{"compound": "bare TiN(100)", "system": "MoO2Cl2 adsorbed on a full inhibitor layer of butanal (bound by butanal → C4H7O* + ½ H2; 5.6 per nm²), less one molecule per cell,, 1.78 nm² cell", "method": "optB88-vdW//r2SCAN+rVV10", "remark": "not checked against measurements", "molecular E_ads, negative for exothermic adsorption [eV]": -1.86}
{"compound": "clean Ru(0001) surface", "system": "(2,4-dimethylpentadienyl)(ethylcyclopentadienyl)ruthenium adsorbed on a full inhibitor layer of aniline (bound by aniline → C6H6N* + ½ H2; 1.9 per nm²), less one molecule per cell,, 1.57 nm² periodic slab model", "method": "rev-vdW-DF2//r2SCAN+rVV10", "remark": "not checked against measurements", "molecular E_ads, negative for exothermic adsorption [eV]": -1.06}
{"compound": "a-Si3N4 with an areal density of 4.3 per nm² for NH2 and 4.3 per nm² for NH", "system": "tricarbonyl(trimethylenemethane)ruthenium adsorbed on a full inhibitor layer of acetylacetone (enol) (bound by Hacac + NH2* → C5H7O2* + NH3; 3.4 per nm²), 1.16 nm² periodic slab model", "method": "rev-vdW-DF2//r2SCAN+rVV10", "remark": "not checked against measurements; one patch of a glass that a learned potential made; the slab has a lower form", "molecular E_ads, negative for exothermic adsorption [eV]": -0.42}
{"compound": "bare Mo(110)", "system": "C6H6 adsorbed, 1.12 nm² cell", "method": "rev-vdW-DF2//r2SCAN+rVV10", "remark": "this method missed its lab check on desorption", "molecular E_ads, negative for exothermic adsorption [eV]": -2.51}
{"compound": "dehydrated amorphous SiO2 with 1.4 free OH groups per nm² and strained, exposed Si atoms", "system": "(cyclopentadienyl)tris(dimethylamido)hafnium adsorbed, 1.45 nm² periodic slab model", "method": "HSE06-D3(BJ)//r2SCAN+rVV10", "remark": "not checked against measurements; one patch of a glass that a learned potential made; the adsorbed molecule has a nearly broken bond; the slab has a lower form", "molecular E_ads, negative for exothermic adsorption [eV]": -3.62}
{"compound": "clean W(110) surface", "system": "bis(tert-butylimido)bis(dimethylamido)molybdenum adsorbed on a full inhibitor layer of ethanol (bound by EtOH → C2H5O* + ½ H2; 6.7 per nm²), 1.48 nm² periodic slab model", "method": "rev-vdW-DF2//r2SCAN+rVV10", "remark": "not checked against measurements", "molecular E_ads, negative for exothermic adsorption [eV]": -0.71}
{"compound": "amorphous Si2N2O with 1.7 NH2, 3.4 OH and 3.4 NH per nm²", "system": "MoCl5 adsorbed, 1.18 nm² cell", "method": "r2SCAN+rVV10", "remark": "not checked against measurements; includes a surface proton's move; one patch of a glass that a learned potential made; the slab has a lower form", "molecular E_ads, negative for exothermic adsorption [eV]": -1.47}
{"compound": "amorphous Al2O3 with 7.2×10¹⁴ OH/cm²", "system": "MoO2Cl2 adsorbed on a full inhibitor layer of 1,3-diisopropylimidazol-2-ylidene (bound by IiPr → IiPr*; 0.9 per nm²), 1.11 nm² periodic slab model", "method": "HSE06-D3(BJ)//r2SCAN+rVV10", "remark": "not checked against measurements; one patch of a glass that a learned potential made; the slab has a lower form", "molecular E_ads, negative for exothermic adsorption [eV]": -1.87}
{"compound": "amorphous WO3 with 4.1 OH/nm² (model of the native oxide on W)", "system": "tricarbonyl(trimethylenemethane)ruthenium adsorbed on a full inhibitor layer of trimethoxy(propyl)silane (bound by Si(nPr)(OMe)3 + H* → SiC5H13O2* + CH4O; 2.0 per nm²), less one molecule per cell,, 1.46 nm² periodic slab model", "method": "rev-vdW-DF2//r2SCAN+rVV10", "remark": "not checked against measurements; one patch of a glass that a learned potential made", "molecular E_ads, negative for exothermic adsorption [eV]": -0.75}
{"compound": "amorphous HfO2 with 6.7×10¹⁴ OH/cm²", "system": "tetrakis(tert-butoxo)hafnium adsorbed on a full inhibitor layer of bis(dimethylamino)dimethylsilane (bound by SiMe2(NMe2)2 + H* → SiC4H12N* + C2H7N; 1.7 per nm²), less one molecule per cell,, 1.19 nm² periodic slab model", "method": "r2SCAN+rVV10", "remark": "not checked against measurements; crowded by its periodic images; one patch of a glass that a learned potential made", "molecular E_ads, negative for exothermic adsorption [eV]": -1.43}
{"compound": "Cu2O(100) with 5.6 bridging OH per nm² (a model of copper's native oxide)", "system": "butanal adsorbed, 1.43 nm² cell", "method": "HSE06-D3(BJ)//r2SCAN+rVV10", "remark": "not checked against measurements", "molecular E_ads, negative for exothermic adsorption [eV]": -0.75}
{"compound": "clean Cu(111) surface", "system": "tetrakis(dimethylamido)hafnium adsorbed on a full inhibitor layer of thiophene (bound by thiophene → C4H3S* + ½ H2; 4.7 per nm²), less one molecule per cell,, 1.48 nm² periodic slab model", "method": "rev-vdW-DF2//r2SCAN+rVV10", "remark": "not checked against measurements", "molecular E_ads, negative for exothermic adsorption [eV]": -0.69}
{"compound": "OH-terminated wz-CoO(0001), 5.7 bridge-bonded OH per nm², a model for cobalt's native oxide", "system": "bis(ethylcyclopentadienyl)ruthenium adsorbed, 1.40 nm² periodic slab model", "method": "r2SCAN+rVV10", "remark": "not checked against measurements", "molecular E_ads, negative for exothermic adsorption [eV]": -1.05}